Calculated properties

| crystal | functional | remark | activation energy along the proposed path, from the adsorbed reactant [eV] |
|---|---|---|---|
| reaction Al(CH3CH(CH2)CH3)(MeCp)* → Al(CH3CH(CH2)CH3)* + (MeCp)* on Al-terminated D023-ZrAl3(110) | optB88-vdW//rev-vdW-DF2 | the same calculation in rev-vdW-DF2 missed its lab check; no saddle, as the path falls straight to the products; the top lies below the separated reactants or products | -0.08 |